{"formula": "Lu3Ag2Al", "sg": "P-3m1", "case": "on the lattice of Y3Ag2Al", "xc": "DFT (r2SCAN)", "mean distance to the nearest neighbour [Å]": 3.104, "mean distance from the Lu site to its 14 nearest neighbours [Å]": 3.351}
{"formula": "Cu2TeBr6", "sg": "R-3", "case": "+2.4% uniaxial strain along [1-100], other dimensions held", "xc": "HSE06+D3", "mean distance to the nearest neighbour [Å]": 2.419, "shortest distance from Te to its first shell of neighbours [Å]": 2.723, "longest distance from Te to its first shell of neighbours [Å]": 2.733}
{"formula": "KAgO2", "sg": "C2/c", "case": "+1.5% biaxial strain in the (001) plane, other dimensions held", "xc": "DFT (r2SCAN)", "mean distance to the nearest neighbour [Å]": 2.182, "shortest distance from K to its first shell of neighbours [Å]": 2.714, "longest distance from K to its first shell of neighbours [Å]": 2.986}
{"formula": "KSrBiI6", "sg": "#149", "case": "on the lattice of KCaBiI6", "xc": "DFT (r2SCAN)", "mean distance to the nearest neighbour [Å]": 3.150, "mean distance from the Sr site to its 6 nearest neighbours [Å]": 3.247}
{"formula": "CaCdSi", "sg": "#129", "case": "on the lattice of CaMgSi", "xc": "DFT (r2SCAN)", "mean distance to the nearest neighbour [Å]": 2.897, "mean distance from the Cd site to its 12 nearest neighbours [Å]": 3.064}
{"formula": "BaPdZn2", "sg": "#166", "case": "+3.6% biaxial strain in the (0001) plane, other dimensions held", "xc": "DFT (r2SCAN)", "mean distance to the nearest neighbour [Å]": 2.825, "shortest distance from Ba to its first shell of neighbours [Å]": 3.270, "longest distance from Ba to its first shell of neighbours [Å]": 3.888}
{"formula": "SrPbSeO6", "sg": "#149", "case": "on the lattice of SrPbTeO6", "xc": "DFT (r2SCAN)", "mean distance to the nearest neighbour [Å]": 1.964, "mean distance from the Se site to its 6 nearest neighbours [Å]": 1.836}
{"formula": "BaNb2O6", "sg": "#12", "case": "-2.4% uniaxial strain along [001], other dimensions held", "xc": "hybrid DFT (HSE06)", "mean distance to the nearest neighbour [Å]": 1.939, "shortest distance from O to its first shell of neighbours [Å]": 1.792, "longest distance from O to its first shell of neighbours [Å]": 2.176}
{"formula": "Mg3BN3", "sg": "#123", "case": "-3% biaxial strain in the (001) plane, other dimensions held", "xc": "DFT (r2SCAN)", "mean distance to the nearest neighbour [Å]": 1.738, "shortest distance from N to its first shell of neighbours [Å]": 1.335, "longest distance from N to its first shell of neighbours [Å]": 2.110}
{"formula": "MgTi2Pt2", "sg": "#71", "case": "on the lattice of MgSc2Pt2", "xc": "DFT (r2SCAN)", "mean distance to the nearest neighbour [Å]": 2.716, "mean distance from the Ti site to its 11 nearest neighbours [Å]": 3.001}
{"formula": "Cd2Zn3Te5", "sg": "#119", "case": "+1.2% shear strain between [100] and [001]", "xc": "hybrid DFT (HSE06)", "mean distance to the nearest neighbour [Å]": 2.702, "shortest distance from Zn to its first shell of neighbours [Å]": 2.671, "longest distance from Zn to its first shell of neighbours [Å]": 2.687}
{"formula": "Hf2SnN", "sg": "#194", "case": "on the lattice of Ti2SnN", "xc": "DFT (r2SCAN)", "mean distance to the nearest neighbour [Å]": 2.338, "mean distance from the Hf site to its 3 nearest neighbours [Å]": 2.174}
{"formula": "argutite (GeO2)", "case": "+4.5% shear strain between [001] and [110]", "xc": "DFT (r2SCAN)", "mean distance to the nearest neighbour [Å]": 1.862, "shortest distance from Ge to its first shell of neighbours [Å]": 1.846, "longest distance from Ge to its first shell of neighbours [Å]": 1.910}
{"formula": "MgCuGa", "sg": "#189", "case": "on the lattice of MgCuAl", "xc": "DFT (r2SCAN)", "mean distance to the nearest neighbour [Å]": 2.580, "mean distance from the Ga site to its 12 nearest neighbours [Å]": 2.823}
{"formula": "Ti2TaCu3", "sg": "Pmmm", "case": "on the lattice of Ti2TaAl3", "xc": "DFT (PBEsol)", "mean distance to the nearest neighbour [Å]": 2.778, "mean distance from the Cu site to its 12 nearest neighbours [Å]": 2.826}
{"formula": "CsBe4P3", "sg": "#123", "case": "+2% uniaxial strain along [100], other dimensions held", "xc": "DFT (r2SCAN)", "mean distance to the nearest neighbour [Å]": 2.371, "shortest distance from Be to its first shell of neighbours [Å]": 2.160, "longest distance from Be to its first shell of neighbours [Å]": 2.809}